Computed values

LiPdScSn [No. 216]
functional: r²SCAN
remark: doubtful
electron band mass: 1.03 m_e

Ni5V3 [No. 55]
functional: HSE06
electronic DOS in a window of about ±0.4 eV centered on the Fermi energy: 0.617 states/eV per atom

Al5PtRh4(1 1 0) slab [No. 123], t_film = 6.2 Å
functional: HSE06
remark: doubtful: it includes the strain energy of another functional's geometry
surface energy per unit area: 1.91 J m-2

Al2LaRh, (001)-oriented film, around 11 Å in thickness, indices relative to the ordered structure's axes, outermost Al exchanged for Ga
functional: PBEsol
electron work function: 4.03 eV

MnPt9Zr2 [No. 123], neutral antisite Zr on the Pt sublattice (site 1 of 4), supercell size: 24 atoms
functional: PBEsol+DMFT
largest screened d-shell local moment in the paramagnetic phase: 3.908 Bohr magnetons
largest instantaneous d-shell magnetic moment: 4.008 Bohr magnetons

GdNiSb [F-43m], Co substituting for Ni, 1 in 8
functional: MACE-MPA-0 (machine-learned potential)
energy of substitution: 0.81 eV

Mo2AlC [R3m]
functional: HSEsol+SOC
electronic DOS in a window of about ±0.4 eV centered on the Fermi energy: 0.406 states/eV per atom

AgAuSb(1 1 0) slab [No. 216], t_film = 18.2 Å
functional: r2SCAN+SOC
surface energy per unit area: 0.54 J m-2

CsCl-type CoSi [No. 221], vanadium replacing Co, 1-in-16 replacement
functional: PET-OMat-S (machine-learned potential)
energy of substitution: 0.16 eV

Al9NbTi2 [No. 139]
functional: r²SCAN
lattice parameter along the a axis: 3.824 Å
c lattice constant: 25.75 Å

HgMgTe2 [No. 122]
functional: r2SCAN+D3(BJ)
cell volume per atom: 34.0 Å³/atom

La2InGaO6 [P21/c]
functional: r²SCAN
electron band mass: 0.51 m_e

Y2Co2Zn [Immm], (100) surface, 6.1 Å film
functional: HISS
calculated bandgap: 0.00 eV

In5PdZr [No. 123]
functional: PBEsol
C33: 122.3 GPa
C44: 26.53 GPa
ν (Hill average): 0.367

CuGaMn(11-20) slab [No. 194], t_film = 8.2 Å
functional: r²SCAN
net magnetization: 1.29 μB per atom

La2PoS2 [No. 164]
functional: PBEsol
B_0: 57 GPa